DFT-r2SCAN run on monoclinic hafnium(IV) oxide [P2_1/c, No. 14], +1% uniaxial strain along [001] finished: longest distance from O to its first shell of neighbours = 2.252 Å, mean transverse strain = -0.228 %
DFT-PBEsol run on copper(I) chromite [Cmcm, No. 63] finished: longest distance from O to its first shell of neighbours = 1.971 Å
DFT-r2SCAN run on Li2AlIrO4 [P2/m, No. 10], -2% biaxial strain in the (100) plane finished: longest distance from O to its first shell of neighbours = 2.244 Å, strain normal to the (100) plane = 1.166 %
DFT-HSE06 run on M-yttrium orthotantalate [C2/c, No. 15], +1% uniaxial strain along [100] finished: longest distance from O to its first shell of neighbours = 1.935 Å, mean transverse strain = -0.312 %
DFT-r2SCAN run on PNO [I212121], +2% biaxial strain in the (010) plane finished: longest distance from O to its first shell of neighbours = 1.599 Å, strain normal to the (010) plane = -0.024 %
DFT-r2SCAN run on indium orthoniobate [Pnc2, No. 30], -1.2% biaxial strain in the (001) plane finished: longest distance from O to its first shell of neighbours = 2.198 Å, strain normal to the (001) plane = 1.351 %
DFT-r2SCAN run on Zr2P2O [C2/m], -3% biaxial strain in the (100) plane finished: longest distance from O to its first shell of neighbours = 2.131 Å, strain normal to the (100) plane = 1.990 %
DFT-HSE06 run on Sr2HfO4 [Pbam, No. 55], -3% biaxial strain in the (001) plane finished: longest distance from O to its first shell of neighbours = 2.166 Å, strain normal to the (001) plane = 1.792 %
DFT-r2SCAN run on KRbAg2O4 [Amm2, No. 38], at 7.5 GPa finished: longest distance from O to its first shell of neighbours = 1.995 Å, change in volume = -22.35 %
r2SCAN+D3(BJ) run on beta-anhydrous oxalic acid, at 1 GPa finished: longest distance from O to its first shell of neighbours = 1.222 Å, change in volume = -4.571 %
DFT-HSE06 run on Sr4SiGeO8 [F222] finished: longest distance from O to its first shell of neighbours = 1.758 Å
HSE06+D3 run on selenious anhydride [Pmc2_1, No. 26], +2% uniaxial strain along [010] finished: longest distance from O to its first shell of neighbours = 1.793 Å
DFT-r2SCAN run on Ag2Au2SnPbO4 [C2, No. 5], -0.5% biaxial strain in the (001) plane finished: longest distance from O to its first shell of neighbours = 2.327 Å
HSE06+D3 run on HOF [P2_12_12_1, No. 19], at 3 GPa finished: longest distance from O to its first shell of neighbours = 0.993 Å, change in volume = -15.13 %
DFT-r2SCAN run on M-type lutetium orthotantalate, -0.8% biaxial strain in the (001) plane finished: longest distance from O to its first shell of neighbours = 1.948 Å, strain normal to the (001) plane = 0.703 %
DFT-r2SCAN run on barium aluminum oxide [Ama2, No. 40] finished: longest distance from O to its first shell of neighbours = 1.756 Å